First-principles data

PBEsol predicts that RhCdAuZn₃ in I4/mmm has a ΔE_f of -0.22 eV atom⁻¹. WC gives NaTl₂AlF₆ in Fm-3m a ΔE_f of -2.69 eV atom⁻¹.